DD-r2SCANH gives the gold vanadium selenide Au3VSe4 [No. 215] a calculated band gap of 1.3 eV.